Calculated properties

With LAK with a full core hole on r2SCAN geometries, we obtain for an O atom (neighbours In at 2.11 Å (which has 5 O), In at 2.22 Å (6 O), In at 2.23 Å (6 O), In at 2.26 Å (6 O)) in amorphous In2O3 (undefected host, quenched structure no. 1, broadening width 1 eV, energies corrected to reproduce the experimental peak in ZnO) (remark: not checked against measurements; a learned potential made the glass) an O K-edge absorption cross section at the 1st of 3 peaks of 1.08 Mb, a σ_peak (O K-edge, 2nd of 3 peaks) of 0.61 Mb and a maximum cross-section of the 3rd of 3 peaks in the O K-edge absorption spectrum of 0.72 Mb. Calculations on the appearance of Br⁺ from gaseous ZnClBr under electron impact (co-products: ZnCl + 2 e⁻) with B2GP-PLYP-D3(BJ)//ωB97X-D3(BJ) (remark: not checked against measurements) yield a reaction threshold energy from thermochemistry at 0 K of 15.47 eV. With HSE06 on r2SCAN geometries, we obtain for an O atom (bonded to 2 Ga and 1 Zn; 3.77 Å from the defect) at an O vacancy holding two H (charge +2; as one H on metal and a hydroxyl; the missing O was bonded to 3 Ga; nearest metals Ga at 1.8 Å, Ga at 1.9 Å, Ga at 2.2 Å, Ga at 3.4 Å and Ga at 3.7 Å) in a-Ga-Zn-O (cation ratio Ga:Zn = 5:1) (remark: such values missed their lab check; a learned potential made the glass) a ¹⁷O quadrupolar coupling constant C_Q of 5.91 MHz. With rev-vdW-DF2, we obtain for the band of the bend of SiH bonded to four Si (2 modes per cell) at the reacting site after the step SnH4(g) → SnH3* + H* (at an adatom and the nearest rest atom (bare Si and bare Si)) on clean Si(111)-2×2 with adatoms (1.5 nm² per periodic cell) (remark: not checked against measurements; the product may have lower forms) an infrared intensity I⊥ (per cell, field perpendicular to the surface plane) of 0.0 km/mol.